First-principles data

r2SCAN+rVV10 predicts that the BaTeS3(100) surface (Pnma) has a surface energy of 0.38 J/m2.